reaction RuO(cymene)* → RuO* + cymene* on Ru(10-15), cymene: p-cymene by optB88-vdW//rev-vdW-DF2 (remark: the same calculation in rev-vdW-DF2 missed its lab check; a bond is so stretched that an adsorbate may be little more than its pieces; the path may not begin at the reactant's pose) → activation barrier from the adsorbed reactant 0.13 eV
the reaction CH4* → CH3* + H* on Mo(321) precovered with 5.4 C per nm², 1.11 nm² cell by RPBE//rev-vdW-DF2 (remark: the surface itself rearranges; the layer rearranges into a lower form than its reference; the layer has a lower arrangement that the search missed; counts from the reactant's rearranged layer) → activation barrier from the adsorbed reactant 0.42 eV, reverse activation barrier from the separately adsorbed products 1.51 eV
the reaction Rh(acac)3* → Rh(CH3C(O)CHC(CH2)O)(acac)2* + H* on Rh(111) precovered with 5.1 O per nm², 1.57 nm² cell, acac: acetylacetonate by r2SCAN+rVV10//rev-vdW-DF2 (remark: the same calculation in rev-vdW-DF2 missed its lab check on clean surfaces' barriers; the slab's lower magnetic state isn't used) → activation barrier from the adsorbed reactant 0.29 eV, energy of the transition state less that on the clean surface, both relative to the gas 0.66 eV
reaction Cu(dmap)2* → Cu(dmap)* + dmap* on Cu(111), dmap: 1-dimethylamino-2-propoxide by rev-vdW-DF2 (remark: this method missed its lab check; the saddle has no imaginary mode on a rigid slab) → activation barrier from the adsorbed reactant 0.26 eV, energy of the transition state relative to the gas-phase reactant -1.99 eV
elementary step cyclo[CCHCHCHCHCH]* → cyclo[CCCHCHCHCH]* + H* over Si-terminated WSi2(112) (tetragonal phase) by r2SCAN+rVV10//rev-vdW-DF2 (remark: the same calculation in rev-vdW-DF2 missed its lab check) → activation barrier from the adsorbed reactant 1.66 eV
CCHCHCH(C)O(a) → CHCHC(a) + CCHO(a) on the iridium (211) surface by r2SCAN+rVV10//rev-vdW-DF2 (remark: the same calculation in rev-vdW-DF2 missed its lab check) → activation barrier from the adsorbed reactant 0.74 eV
SiClF_ads → SiF_ads + Cl_ads on silicon-terminated CoSi2(111) by optB88-vdW//rev-vdW-DF2 (remark: the same calculation in rev-vdW-DF2 missed its lab check) → activation barrier from the adsorbed reactant 0.83 eV
elementary step *C2H4 → *CH2CH + *H on tetragonal-phase MoSi2(110) with mixed Mo/Si termination by r2SCAN+rVV10//rev-vdW-DF2 (remark: the same calculation in rev-vdW-DF2 missed its lab check) → activation barrier from the adsorbed reactant 0.66 eV, energy of the transition state relative to the gas-phase reactant -0.78 eV